Simulation summary

Compound	Symmetry	Case	Method	Remark	Result
iron dititanate	P-1	neutral titanium vacancy (VTi), 32-atom cell	r2SCAN+rVV10	-	net spin magnetic moment per cell 0.000 Bohr magnetons; largest atomic spin magnetic moment 3.936 Bohr magnetons
Ba3Ru2O7	I4/mmm	neutral Ba vacancy (9-fold site), 24-atom cell	GAM	doubtful	net spin magnetic moment per cell 10.72 Bohr magnetons
ScInGaN3	C2	neutral In vacancy (site 1 of 2), 36-atom cell	r2SCAN+D3(BJ)-ATM	-	net spin magnetic moment per cell 2.913 Bohr magnetons; largest atomic spin magnetic moment 0.421 Bohr magnetons
Cu2PtC6N8H6	P-3m1	neutral carbon-on-copper antisite (CCu), 69-atom cell	LDA	-	net spin magnetic moment per cell 0.999 Bohr magnetons; largest atomic spin magnetic moment 0.469 Bohr magnetons